DFT results

* monoclinic ZnP$_{4}$ (P2$_{1}$/c, No. 14), constrained to the CdP$_{4}$ lattice: HSE06 theoretical bandgap 1.25 eV
* GeSiN2O (Cc), +1.5% biaxial strain in the (010) plane: PBEsol (remark: doubtful) hole effective mass (harmonic mean over directions) 4.029 m₀, E$_{strained}$ − E$_{unstrained}$ 4.526 meV/atom
* tetragonal TiWO$_{5}$ (I4mm, No. 107): CHGNet 0.3.0 (machine-learned potential) volume per atom 17.7 Å³/atom
* orthorhombic ordered Sn$_{0.25}$Si$_{0.75}$O$_{2}$ (Cmmm, No. 65), ε = -2.4% along [001], all other strain components zero: PET-OMat-S (machine-learned potential) E$_{strained}$ − E$_{unstrained}$ 10.02 meV/atom, uniaxial stress σ (positive in tension) -15.14 GPa